Co(0001) (clean surface), ordered monolayer of the amine C18H39N (R-NH2 → RNH2*, R = octadecyl), packing density 3.81 molecules/nm², 1 per supercell; rev-vdW-DF2; number of gauche torsions along the tails, N<sub>g</sub>: 0 per cell; average number of molecule–surface bonds: 1 per molecule; N_ads–Co_surf bond distance: 2.12 Å
bare monoclinic WO3(001), ordered monolayer of the alcohol C8H18O (R-OH → RO* + H*, R = octyl, H* on a surface anion), 1.84 molecules per nm², 1 per cell; rev-vdW-DF2 (remark: protons moved, so the layer isn't quite the equation's product); number of gauche torsions along the tails, N<sub>g</sub>: 0 per cell; average number of molecule–surface bonds: 1 per molecule; O_ads–W_surf bond distance: 2.25 Å
Cu(100) (clean surface), ordered monolayer of the thiol C12H23F3S (R-SH → RS* + ½ H2, R = 12,12,12-trifluorododecyl), packing density 3.16 molecules/nm², 1 per supercell; rev-vdW-DF2 (remark: without the metal adatoms that real thiolates bind); number of gauche torsions along the tails, N<sub>g</sub>: 0 per cell; average number of molecule–surface bonds: 4 per molecule; bond length ⟨r(S_mol–Cu_surf)⟩: 2.40 Å
H/Si(111) (1 ML, on-top sites), ordered monolayer of the alkyne C20H38 (Si-H* + R-C≡CH → Si-CH=CHR*, R = octadecyl), packing density 3.91 molecules/nm², 2 per supercell; rev-vdW-DF2; number of gauche torsions along the tails, N<sub>g</sub>: 0 per cell; average number of molecule–surface bonds: 1 per molecule; bond length ⟨r(C_mol–Si_surf)⟩: 1.88 Å
pristine TiN(100), ordered monolayer of the phosphonic acid C12H27O3P (R-PO(OH)2 → RPO3H* + ½ H2, R = dodecyl), packing density 4.48 molecules/nm², 2 per supercell; rev-vdW-DF2; number of gauche torsions along the tails, N<sub>g</sub>: 0 per cell; average number of molecule–surface bonds: 2 per molecule; bond length ⟨r(O_mol–Ti_surf)⟩: 2.07 Å
hydroxylated (0001) surface of α-Al<sub>2</sub>O<sub>3</sub> with a bridging OH coverage of 15.3 per nm², ordered monolayer of the aminosilane C22H49NSi (O-H* + R-SiMe2(NMe2) → O-SiMe2R* + HNMe2, R = octadecyl), packing density 2.56 molecules/nm², 2 per supercell; rev-vdW-DF2; number of gauche torsions along the tails, N<sub>g</sub>: 0 per cell; average number of molecule–surface bonds: 1 per molecule; bond length ⟨r(Si_mol–O_surf)⟩: 1.67 Å
pristine (101) face of TiO<sub>2</sub> in the anatase structure, ordered monolayer of the amine C4H11N (R-NH2 → RNH2*, R = butyl), packing density 5.17 molecules/nm², 2 per supercell; rev-vdW-DF2; number of gauche torsions along the tails, N<sub>g</sub>: 0 per cell; average number of molecule–surface bonds: 1 per molecule; bond length ⟨r(N_mol–Ti_surf)⟩: 2.33 Å
bare rutile SnO2(110), ordered monolayer of the thiol C4H10S (R-SH → RS* + H*, R = butyl, H* on a surface anion), packing density 4.66 molecules/nm², 2 per supercell; rev-vdW-DF2 (remark: sensitive to the slab's thickness; the slab's gap closes, so charge may pass between its sides); number of gauche torsions along the tails, N<sub>g</sub>: 0 per cell; average number of molecule–surface bonds: 1 per molecule; bond length ⟨r(S_mol–Sn_surf)⟩: 2.53 Å
bare W(110), ordered monolayer of the alcohol C12H26O (R-OH → RO* + ½ H2, R = dodecyl), 4.04 molecules per nm², 2 per cell; rev-vdW-DF2; number of gauche torsions along the tails, N<sub>g</sub>: 0 per cell; average number of molecule–surface bonds: 3 per molecule; bond length ⟨r(O_mol–W_surf)⟩: 2.21 Å
β-Si3N4(0001) with 6.0 OH and 6.0 NH per nm², ordered monolayer of the silanetriol C11H26O3Si (O-H* + R-Si(OH)3 → O-Si(OH)2R* + H2O, R = undecyl), 2 molecules per nm², 1 per cell; rev-vdW-DF2 (remark: the silanes aren't cross-linked); number of gauche torsions along the tails, N<sub>g</sub>: 0 per cell; average number of molecule–surface bonds: 1 per molecule; Si_ads–O_surf bond distance: 1.69 Å
Ru(0001) (clean surface), ordered monolayer of the carboxylic acid C9H18O2 (R-COOH → RCOO* + ½ H2, R = octyl), packing density 5.29 molecules/nm², 1 per supercell; rev-vdW-DF2; number of gauche torsions along the tails, N<sub>g</sub>: 0 per cell; average number of molecule–surface bonds: 2 per molecule; bond length ⟨r(O_mol–Ru_surf)⟩: 2.10 Å
pristine (-111) facet of monoclinic-phase ZrO<sub>2</sub>, ordered monolayer of the amine C4H11N (R-NH2 → RNH2*, R = butyl), packing density 2.25 molecules/nm², 1 per supercell; rev-vdW-DF2; number of gauche torsions along the tails, N<sub>g</sub>: 0 per cell; average number of molecule–surface bonds: 1 per molecule; N_ads–Zr_surf bond distance: 2.39 Å